Calculated properties

Ba2PdAgSb2 (P-6m2) by r2SCAN+rVV10 => volume-normalized absorption cross section of a small nanosphere in water (400–700 nm) 18 μm²/μm³, volume-normalized absorption cross section of a small nanosphere in water (700–1350 nm) 9.0 μm²/μm³
Pt5ZnAs (P4/mmm) by DFT (r2SCAN) => volume-normalized absorption cross section of a small nanosphere in water (400–700 nm) 11 μm²/μm³, volume-normalized absorption cross section of a small nanosphere in water (700–1350 nm) 2.6 μm²/μm³